{"compound": "C", "space_group": "No. 227", "system": "Gd at a substitutional site, charge state -1, free-carrier scattering neglected", "method": "PBEsol (partly with r2SCAN force constants) + T-matrix and Boltzmann transport", "remark": "the same calculation in r2SCAN missed its lab check on dopants that give free carriers; from a small supercell, whose images affect the defect strongly", "lattice thermal conductivity (LTC) with 1 × 10^17 defects/cm^3 at T = 300 K [W m-1 K-1]": 2210, "lattice thermal conductivity at 300 K for a defect concentration of 1 × 10¹⁸ cm⁻³ [W m-1 K-1]": 2000, "lattice thermal conductivity at 300 K for a defect concentration of 1 × 10¹⁹ cm⁻³ [W m-1 K-1]": 1300, "300 K lattice thermal conductivity at a defect density of 1E20 cm-3 [W m-1 K-1]": 352, "lattice thermal conductivity at 300 K for a defect concentration of 1 × 10²¹ cm⁻³ [W m-1 K-1]": 59.2}
{"compound": "(2×1)-reconstructed Si(100) carrying one H on every dimer atom", "system": "etch step (*Si)SiCl3 + Cl(g) → *Si• + SiCl4(g) (Cl• breaking the last Si-Si back bond; once the site has reacted with 2 HCl), periodic surface cell, 1.18 nm² in area", "method": "HSE06-D3(BJ)//r2SCAN+rVV10", "remark": "this method missed its lab check on barriers; a barrierless path may exist; its electronic state is in doubt; semilocal DFT tends to lower or remove radicals' barriers; the saddle covers only a later part of the step", "ΔE‡ relative to the initial state [eV]": 0.01, "overall barrier height with desorption, max(E_j − E_i) for state j after state i [eV]": 0.52}
{"compound": "hydroxylated monoclinic ZrO2(-111), with 4.5 bridging OH per nm², carrying the product of O-H* + Ru(EtCp)2 → O-Ru(EtCp)* + EtCpH", "system": "reaction Ru(EtCp)* + H2 → RuH(EtCp)* + H* (with that H on an atom that held the fragment), 1.33 nm² supercell, gas pressure 10 Pa", "method": "transition-state theory on optB88-vdW//r2SCAN+rVV10", "remark": "not checked against measurements; the precursor's own reaction is doubtful; the product can fall back, so it assumes a further step that takes 1 s", "log10(net TOF / s⁻¹) at 150 °C, without competing reactions": -15.1, "log10(net TOF / s⁻¹) at 250 °C, without competing reactions": -14.2, "log10(net TOF / s⁻¹) at 350 °C, without competing reactions": -13.6, "log10(net TOF / s⁻¹) at 450 °C, without competing reactions": -13.2}
{"compound": "polar orthorhombic (Pca21) ZrO2 with Ca on 3.12% of the cation sites and compensating vacancies on 1.56% of the O sites", "system": "(111) film at +2% biaxial strain, one quasi-random Zr31CaO63 cell", "method": "r2SCAN+rVV10", "cell volume normalised by the number of cation sites [Å³]": 34.80, "avg. polar displacement of anions vs. ideal fluorite lattice sites [Å]": 0.250, "average in-plane stress (positive = tensile, negative = compressive) [GPa]": 5.9}